gas-phase reaction Pd(iPrCp)2 → Pd(iPrCp) + iPrCp; PBE0-D3(BJ) (remark: a ground state's spin is unsure); r_min(Pd–C), leaving ligand, reactant: 2.348 Å; maximum Pd–C bond distance to the dissociating ligand in the undissociated reactant: 2.377 Å; sum of Wiberg-Mayer bond orders to the leaving ligand: 0.89; net Bader charge on the leaving group in the reactant: -0.25 e; bond snapping energy (electronic, unrelaxed fragments): 289 kJ/mol